First-principles data

Ta6CN2 (#149), neutral Vac_Ta, 27-atom cell, from the pure elements by DFT-PBEsol → ΔEf 3.9 eV
GeSi2N4 (#9), neutral Si_Ge, 28-atom cell, from the pure elements by PBE+D3 (remark: doubtful: it includes the strain energy of another functional's geometry) → ΔEf -2.6 eV
intermetallic Rb2Bi3 (#69), neutral Vac_Rb (10-fold site), 30-atom cell, Bi-rich by SevenNet-l3i5 (machine-learned potential) (remark: doubtful: it relaxed to a cell whose proportions differ from the given one's by over 8%) → ΔEf 0.5 eV
ordered MoS0.25Se1.25Te0.5 (#6), neutral S_Te (site 1 of 2), 24-atom cell, from the pure elements by MACE-MPA-0+D3(BJ) (machine-learned potential) → ΔEf -1.2 eV